{"formula": "amorphous SiO₂ with 4.1 × 10¹⁴ OH groups/cm²", "case": "reaction (O)2Ta(NMe2)3* + H2O → (O)2Ta(NMe2)2(OH)* + HNMe2 (co-reactant's ligand exchange; following O-H* + Ta(NMe2)5 → O-Ta(NMe2)4* + HNMe2 and then O-H* + O-Ta(NMe2)4* → (O)2Ta(NMe2)3* + HNMe2; the grafted Ta is bonded to two O of the surface), 1.45 nm² cell", "xc": "rev-vdW-DF2//r²SCAN+rVV10", "remark": "r2SCAN+rVV10 missed its lab check on barriers; a higher saddle may lie on the way; one patch of a glass that a learned potential made", "activation barrier (from the adsorbed state) [eV]": 0.55, "transition-state energy (relative to the separated reactants) [eV]": -0.21, "reverse barrier (from the adsorbed products) [eV]": 1.07, "overall barrier (largest rise from any state to a later one, desorption included) [eV]": 0.97}
{"formula": "2×1-reconstructed Si(100) surface with each dimer atom capped by a single hydrogen atom", "case": "reaction Si-H* + AlH3(NMe3) → Si-AlH2(NMe3)* + H2 (ligand exchange on a hydrogen-ended surface), 1.18 nm² cell", "xc": "HSE06-D3(BJ)//r²SCAN+rVV10 with a ωB97M-V cluster correction", "remark": "not checked against measurements", "activation barrier (from the adsorbed state) [eV]": 1.50, "transition-state energy (relative to the separated reactants) [eV]": 0.98, "reverse barrier (from the adsorbed products) [eV]": 1.44}